Formula & Symmetry & System & Functional & Remark & Result \\
\hline
Sr4Si3GeF4 & Pm & - & PET-MAD-S 1.6+D3(BJ) (machine-learned potential) & - & polycrystalline shear modulus in the Voigt-Reuss-Hill approximation 34.99 GPa; isotropic Young's modulus in the Voigt–Reuss–Hill (VRH) scheme 88.80 GPa; frequency of the highest optical mode at Γ in the computed cell 393.3 1/cm; mixing energy relative to SrGeF and SrSiF in the R3̄m structure 1.786 meV per atom; νH 0.269; polycrystalline longitudinal sound velocity 5.228 km s⁻¹ \\
MoSnS₄ & #8 & - & vdW-DF & - & V/N 22.5 Å^3/atom \\
Zn₄HgTe₅(100) surface & #119 & 4.4 Å slab & PBEsol & - & surface energy σ 0.25 J/m² \\
Se & #19 & neutral monovacancy (VSe) (site 1 of 4), 32 atoms per supercell, pure elements as reference & HSE06+D3(BJ) & doubtful: it includes the strain energy of another functional's geometry & formation energy 0.27 eV \\